We ran r2SCAN+rVV10 on a free-standing (101) film of 8 cation layers cut from polar orthorhombic (Pca21) HfO2 (polar axis c, with 1 × (O replaced by NH) on each face per 36 Å² cell) (remark: not checked against measurements; it may have no barrier to the lower form; only metastable) and found that its cation layer 1 effective coordination number (layers numbered from the +P face) is 5.2, its cation layer 2 effective coordination number (layers numbered from the +P face) is 6.6, its cation layer 3 effective coordination number (layers numbered from the +P face) is 6.7, its cation layer 4 effective coordination number (layers numbered from the +P face) is 6.6, its cation layer 5 effective coordination number (layers numbered from the +P face) is 6.6 and its cation layer 6 effective coordination number (layers numbered from the +P face) is 6.4.
We ran r2SCAN+rVV10 on a free-standing (100) film of 2 cation layers cut from polar orthorhombic (Pca21) ZrO2 (polar axis c, in-plane lattice relaxed, with areas as cut, bare) (remark: not checked against measurements; the film left that phase as it relaxed, and what it became depends on the search) and found that its effective co-ordination number of cation layer 1, counting inwards from each face and averaging the two is 4.9.
When a free-standing (011) film of 8 cation layers cut from monoclinic (P21/c) Hf0.5Zr0.5O2 (Hf and Zr in alternate planes, at +1.5% biaxial strain, bare) is calculated with r2SCAN+rVV10 (remark: not checked against measurements), the effective coordination number (ECN) in cation layer 1, counting from the face with higher E_vac is 5.1, the effective coordination number (ECN) in cation layer 2, counting from the face with higher E_vac is 6.4, the effective coordination number (ECN) in cation layer 3, counting from the face with higher E_vac is 6.7, the effective coordination number (ECN) in cation layer 4, counting from the face with higher E_vac is 6.7, the effective coordination number (ECN) in cation layer 5, counting from the face with higher E_vac is 6.7 and the effective coordination number (ECN) in cation layer 6, counting from the face with higher E_vac is 6.7.